DFT results

According to LAK ΔSCF on r2SCAN geometries, an O atom (neighbours Ga at 1.85 Å (which has 4 O), Zn at 2.01 Å (4 O), Zn at 2.01 Å (5 O), Zn at 2.03 Å (4 O)) in a-InGaZnO (In:Ga:Zn = 1:1:4) (sample 4, generated by quenching, no defect introduced) (remark: not checked against measurements; a learned potential made the glass) has a ΔE_B(O 1s) with respect to the pristine-film O average of 0.58 eV.
According to rev-vdW-DF2//r2SCAN+rVV10, the reaction phenol → OPh* + H* (by O-H scission, opening one of the surface's Si-O bonds) on amorphous SiO2 with 4.1 OH per nm² (1.45 nm² cell) (remark: r2SCAN+rVV10 missed its lab check on barriers; a lower path may exist; one patch of a glass that a learned potential made; the slab has a lower form) has a transition-state level, with the zero of energy at the separated reactants of 0.50 eV.
At the HSE level, oxygen vacancy occupied by one hydrogen atom in low-density amorphous InGaZnO4 (ρ = 4.75 g/cm³) (5-site average, local environment 2 In + 1 Ga) (remark: a learned potential made the glass; not checked against measurements; leaves out levels buried in the valence band; some of its traps are shallow in r2SCAN, and may ionise in a larger cell) shows an occupied defect-state KS energy minus CBM energy, charge -1 of -0.56 eV.
At the r²SCAN level, cubic zinc-blende Al0.83Sc0.17N with 2.08% of the cations substituted by Gd (σ = 0, single SQS configuration, Al39Sc8GdN48) (remark: the same calculation in HSE06 missed its lab check; 4f levels left out) shows a calculated E_g (counting any defect levels) of 3.31 eV.